Sr7Cu16MnO24 (No. 5) by r2SCAN+U (remark: the magnetic order is undecided) => maximum magnetic moment on an individual atom 4.30 μB, saturation magnetization 0.09 T, ferromagnetic stabilization energy relative to the lowest competing magnetic order -150.7 meV per magnetic atom
Rb2NiO2 (No. 139) by r2SCAN+U+rVV10 => maximum magnetic moment on an individual atom 1.35 μB, saturation magnetization 0.00 T, ferromagnetic stabilization energy relative to the lowest competing magnetic order -4 meV per magnetic atom
Cs3Eu4YbMo8O32 (No. 1) by r2SCAN (remark: the magnetic order is undecided) => maximum magnetic moment on an individual atom 6.30 μB, saturation magnetization 0.38 T, absolute spin polarisation at the Fermi level 100 %, ferromagnetic stabilization energy relative to the lowest competing magnetic order -1 meV per magnetic atom
Ba2RuO3 (No. 71) by r2SCAN => maximum magnetic moment on an individual atom 0.98 μB, saturation magnetization 0.00 T, ferromagnetic stabilization energy relative to the lowest competing magnetic order -24 meV per magnetic atom
Bi24RuAs7S48 (P1) by r2SCAN+rVV10 (remark: the magnetic order is undecided) => maximum magnetic moment on an individual atom 0.53 μB, saturation magnetization 0.01 T, ferromagnetic stabilization energy relative to the lowest competing magnetic order 0.0 meV per magnetic atom
CoGaAl (Pmmm) by r2SCAN (remark: the magnetic order is undecided) => maximum magnetic moment on an individual atom 0.09 μB, saturation magnetization 0.03 T, absolute spin polarisation at the Fermi level 3 %, ferromagnetic stabilization energy relative to the lowest competing magnetic order 0.0 meV per magnetic atom
WCu63 (No. 225) by r2SCAN => maximum magnetic moment on an individual atom 0.52 μB, saturation magnetization 0.02 T, absolute spin polarisation at the Fermi level 15 %, ferromagnetic stabilization energy relative to the lowest competing magnetic order 20 meV per magnetic atom
MgNiGeO4 (No. 74) by r2SCAN+U => maximum magnetic moment on an individual atom 1.69 μB, saturation magnetization 0.00 T, ferromagnetic stabilization energy relative to the lowest competing magnetic order -8 meV per magnetic atom
UCo3Si2 (No. 12) by PBEsol (remark: the magnetic order is undecided) => maximum magnetic moment on an individual atom 0.73 μB, saturation magnetization 0.00 T, absolute spin polarisation at the Fermi level 0.00 %, ferromagnetic stabilization energy relative to the lowest competing magnetic order -2 meV per magnetic atom
antiperovskite Fe3CuN by r2SCAN => maximum magnetic moment on an individual atom 2.51 μB, saturation magnetization 1.72 T, absolute spin polarisation at the Fermi level 74 %, ferromagnetic stabilization energy relative to the lowest competing magnetic order 21 meV per magnetic atom; vs lab value: Fe3CuN (Pm-3m): saturation magnetisation 1.6992 T (300 K, 10 nm thick polycrystalline film)
Sr2GdRuO6 (P21/c) by r2SCAN => maximum magnetic moment on an individual atom 6.82 μB, saturation magnetization 0.00 T, ferromagnetic stabilization energy relative to the lowest competing magnetic order -35 meV per magnetic atom
FeNbSe3 (P21/m) by r2SCAN+rVV10 => maximum magnetic moment on an individual atom 2.81 μB, saturation magnetization 0.00 T, absolute spin polarisation at the Fermi level 0.00 %, ferromagnetic stabilization energy relative to the lowest competing magnetic order -156 meV per magnetic atom
Ag7PbCd4Ge4S16 (No. 1) by r2SCANh => maximum magnetic moment on an individual atom 0.16 μB, saturation magnetization 0.02 T
Ca5Y3Mn3Ti5O24 (No. 1) by r2SCAN+U (remark: the magnetic order is undecided) => maximum magnetic moment on an individual atom 3.36 μB, saturation magnetization 0.31 T, ferromagnetic stabilization energy relative to the lowest competing magnetic order 0.0 meV per magnetic atom
MnVO4 (No. 15) by r2SCAN => maximum magnetic moment on an individual atom 3.22 μB, saturation magnetization 0.00 T, ferromagnetic stabilization energy relative to the lowest competing magnetic order -8 meV per magnetic atom
Bi8BeIr7O32 (No. 1) by r2SCANh (remark: the magnetic order is undecided) => maximum magnetic moment on an individual atom 0.87 μB, saturation magnetization 0.02 T